First-principles data

| formula | symmetry | system | theory | remark | result |
|---|---|---|---|---|---|
| palladosilicide (palladium silicide) | - | -1% biaxial strain in the (10-10) plane | HSE06 | - | density of states within about 0.2 eV of the Fermi level 0.162 states/eV per atom; energy relative to the unstrained cell 1.611 meV/atom; mean in-plane stress, positive in tension -1.935 GPa |
| C4Cr3Nb | Pm-3m | -3% biaxial strain in the (001) plane | SCAN+rVV10 | - | density of states within about 0.2 eV of the Fermi level 0.552 states/eV per atom; spin polarisation near the Fermi level 71.62 %; largest spin moment on one atom 2.284 μB |
| Co2Ge2Pt | P4/mbm | - | GAM | - | density of states within about 0.2 eV of the Fermi level 0.708 states/eV per atom |
| Co2Ga3Zr3 | P-62m | +6.75% shear strain between [1-100] and [0001] | r²SCAN | - | density of states within about 0.2 eV of the Fermi level 0.529 states/eV per atom; energy relative to the unstrained cell 21.71 meV/atom; shear stress 6.086 GPa |
| Fe3Ge4Mn | R3 | - | PBEsol | - | density of states within about 0.2 eV of the Fermi level 0.799 states/eV per atom; spin polarisation near the Fermi level -60.88 %; largest spin moment on one atom 1.951 μB |
| CoIn2Pd6 | C2/m | on the lattice of Pd6AuIn2 | r²SCAN | - | density of states within about 0.2 eV of the Fermi level 0.449 states/eV per atom; spin polarisation near the Fermi level -13.76 %; largest spin moment on one atom 2.124 μB |
| Sc2OsNi | P4/mmm | - | PBEsol | doubtful | density of states within about 0.2 eV of the Fermi level 0.354 states/eV per atom |
| Co2InZr | Fm-3m | - | r²SCAN | - | density of states within about 0.2 eV of the Fermi level 0.584 states/eV per atom; mean Fermi velocity 3.198 10⁵ m/s; spin polarisation near the Fermi level 5.21 %; shear modulus (Hill average) 80.84 GPa; Young's modulus (Hill average) 204.2 GPa; elastic constant C11 235.1 GPa |
| AgNiPt2Si4 | Pm | +3% biaxial strain in the (001) plane, other dimensions held | SCAN | - | density of states within about 0.2 eV of the Fermi level 0.327 states/eV per atom |
| In2NiPd | P3m1 | - | PBEsol | - | density of states within about 0.2 eV of the Fermi level 0.657 states/eV per atom |
| FeMn3Pt4 | I4/mmm | on the lattice of Ni4Mn3Fe | r2SCAN-L | - | density of states within about 0.2 eV of the Fermi level 0.966 states/eV per atom; spin polarisation near the Fermi level 7.25 %; largest spin moment on one atom 3.091 μB |
| SSbSc2 | Pmmn | - | HSE06 | - | density of states within about 0.2 eV of the Fermi level 0.388 states/eV per atom |